First-principles data

Compound & Space group & Method & Result \\
\hline
cubic Ac$_3$Ge$_{13}$Ru$_4$ (100) surface & Pm$\bar{3}$n & r2SCAN & surface energy 0.94 J/m² \\
FeB-type TiSi & Pnma & r2SCAN & net magnetic moment 0.00 μB per atom \\
monoclinic Cu$_2$HgS$_2$Se$_2$Sn & C2 & HSE06 & formation energy -0.40 eV per atom \\
monoclinic BFe$_2$O$_6$Rh & P2$_1$/c & r²SCAN+U & bulk modulus 206 GPa \\